## As4SeS (P-3m1, No. 164)
PET-MAD-S 1.6 (machine-learned potential) results
remark: doubtful: it includes the strain energy of another functional's geometry
enthalpy of formation: 0.01 eV atom⁻¹

## C6H3I2NTe3 (P-1)
SevenNet-l3i5 (machine-learned potential) results
remark: doubtful: it includes the strain energy of another functional's geometry
enthalpy of formation: 0.22 eV atom⁻¹

## Hg3MgS3Te (P3m1, No. 156)
LDA results
remark: doubtful: it includes the strain energy of another functional's geometry
enthalpy of formation: -0.53 eV atom⁻¹

## Co6NiTa2Ti2 (P3m1)
MACE-MPA-0 (machine-learned potential) results
enthalpy of formation: -0.20 eV atom⁻¹

## Zn5SeTe4 (I-4m2, No. 119)
TM results
remark: doubtful: it includes the strain energy of another functional's geometry
enthalpy of formation: -0.38 eV atom⁻¹

## SnPt6Cr (P4/mmm, No. 123)
PET-OMat-S (machine-learned potential) results
enthalpy of formation: -0.30 eV atom⁻¹

## Ni2PdAsTe (P2_1/m, No. 11)
SevenNet-0 (machine-learned potential) results
enthalpy of formation: -0.33 eV atom⁻¹

## Ba4AgAu2Bi (R-3m)
r²SCAN results
enthalpy of formation: -0.75 eV atom⁻¹

## AgKCl3 (R-3c, No. 167)
LDA results
remark: doubtful: it includes the strain energy of another functional's geometry
enthalpy of formation: -1.22 eV atom⁻¹

## Al3GaAs2P2 (Pm, No. 6)
r²SCAN results
enthalpy of formation: -0.63 eV atom⁻¹

## HfSn3SSe7 (Cm, No. 8)
r²SCAN+SOC results
remark: doubtful: it includes the strain energy of another functional's geometry
enthalpy of formation: -0.70 eV atom⁻¹

## Ni8MoV (P4/m, No. 83)
SevenNet-0 (machine-learned potential) results
enthalpy of formation: -0.18 eV atom⁻¹